First-principles data

Mo (110), bare, reaction Mo(CO)6 → Mo(CO)5* + CO* at a full inhibitor layer of 1-octanethiol (bound by OctSH → C8H17S* + ½ H2; 5.9 per nm²), less one molecule per cell,, in-plane cell area 1.54 nm², pressure of the gas 10 Pa by transition-state theory on rev-vdW-DF2//r2SCAN+rVV10 (remark: not checked against measurements; from a constrained structure, not a true saddle; the final products' energy is unknown; the reference layer relaxed to a lower form; the top may be a constrained point on the way into the layer; with estimated vibrations) → log10 of the net rate per site in s⁻¹, ignoring competing reactions (150 °C) -48.9, log10 of the net rate per site in s⁻¹, ignoring competing reactions (250 °C) -39.7, log10 of the net rate per site in s⁻¹, ignoring competing reactions (350 °C) -33.4
Si32C16O48H32 supercell representing OSG (SiCOH) with one CH2 bridge per three oxygen bridges, one NO molecule, passing through a ring of 7 Si, 1 C and 6 O at one cell's bottleneck, centered 2.06 Å from the nearest atom of the glass before gas insertion, closest approach O to H 2.13 Å by PBE0-D3(BJ) on r2SCAN+rVV10 geometries (remark: not checked against measurements; the glass is a bond-switching model; the search can miss sites where the gas takes an electron or reacts) → barrier to permeation (highest point of the easiest path through the glass, relative to the free gas) 0.87 eV, barrier to diffusion (highest point of the easiest path through the glass, relative to the lowest site) 1.15 eV
gas-phase dissociative electron attachment e⁻ + ZrCp(NH2) → ZrCp⁻ + NH2 by B2GP-PLYP-D3(BJ)//ωB97X-D3(BJ) (remark: not checked against measurements) → thermochemical threshold energy at 0 K 3.85 eV
hcp Mg by DFT-PBEsol → lattice constant a 3.175 Å, lattice constant c 5.157 Å; vs measured: a = 3.2, c = 5.2 Å (hexagonal, 293 K)
PCl3 adsorbate on a clean NiAl(110) substrate, associative (non-dissociative) adsorption at 1.08 nm⁻² by vdW-DF2 (remark: the same calculation in r2SCAN+rVV10 missed its lab check; at best metastable, as a reacted form is lower in r2SCAN+rVV10) → adsorption energy (negative if bound) -0.58 eV
bimolecular oxidative-addition reaction between IrH(CO)3(g) and HCl(g) producing IrH2Cl(CO)3(g) by transition-state theory with Eckart tunneling on ωB97M-V//ωB97X-D3(BJ) (remark: this method missed its lab check on rates; may be far slower at low pressure) → log10 of the rate constant in cm³ molecule⁻¹ s⁻¹ (100 °C, high-pressure limit) -18.8, log10 of the rate constant in cm³ molecule⁻¹ s⁻¹ (200 °C, high-pressure limit) -17.6, log10 of the rate constant in cm³ molecule⁻¹ s⁻¹ (300 °C, high-pressure limit) -16.8, log10 of the rate constant in cm³ molecule⁻¹ s⁻¹ (400 °C, high-pressure limit) -16.2
monoclinic ZrO2 (P21/c), interstitial F next to interstitial H, charge -1, spin 1/2, about C1 symmetry, nucleus: Zr with 7 O at 2.05 to 2.28 Å, 5.74 Å from the atom with the most spin by DFT-HSE06 (remark: hardly checked against measurements for such a metal; this charge is never the stable one; the orbital term is left out, and may be large; the isotropic part lacks core polarization) → axial ⁹¹Zr hyperfine coupling b (A∥ = a + 2b) 0.31 MHz
Σ9 (111)/(-1-15)[1-10] asymmetric tilt grain boundary in bcc Ta by DFT-r2SCAN (remark: may depend on the cell's size) → radius of the largest interstitial hole, to the nearest nucleus 2.23 Å
GaN, Ga-site Cu, charge state -1, 1 unpaired electron by DFT-r2SCAN → displacement of Cu from the lattice site 0.02 Å
Ta-substituted orthorhombic Pca2_1 ZrO2 (Ta on 12.5% of cation sites) compensated by vacancies on 3.12% of cation sites, zero stress, single Zr27Ta4O64 SQS cell, homogeneous polarization switching with polar and spacer layers interchanged by DFT (LDA) (remark: the same calculation in r2SCAN+rVV10 missed its lab check; real films switch at far lower fields) → intrinsic coercive field from the path's steepest slope (forward) 7.6 MV/cm, intrinsic coercive field from the path's steepest slope (backward) 9.1 MV/cm
amorphous indium gallium zinc oxide with an atomic ratio of In:Ga:Zn = 1:1:2, Zn atom (bonded to 4 O; 3.63 Å from the defect) at an O vacancy holding one H (charge +1; as H on metal; the missing O was bonded to 1 In, 1 Ga and 2 Zn; nearest metals Zn at 1.9 Å, Ga at 1.9 Å, In at 2.2 Å, Zn at 2.4 Å and In at 3.4 Å) by HSE06 on r2SCAN geometries (remark: such values missed their lab check; a learned potential made the glass) → quadrupole coupling C_Q of ⁶⁷Zn 15.8 MHz
HfO2 on Al2O3 (both amorphous), O atom (bonded to 1 Al at 1.80 Å and 2 Hf at 2.00 to 2.28 Å; 4.4 Å from the defect's centre; 1.4 Å into the amorphous HfO2 from the interface) at an O vacancy (charge +2; 1.0 Å into the amorphous Al2O3 from the interface) in a stack by DFT-HSE06 (remark: one small model of the interface; includes a wider rearrangement of the stack) → intrinsic-atomic-orbital (IAO) charge of O (ground state) -0.81 e